Calculated properties

Task: estimate the r2SCAN meta-GGA result for the (20-23) surface of Hf2InN (space group P63/mmc).
Answer: E_surf 1.66 J/m2

Task: estimate the r²SCAN+rVV10 result for the (0001) surface of ZnSnP2 (space group R-3m).
Answer: E_surf 0.23 J/m2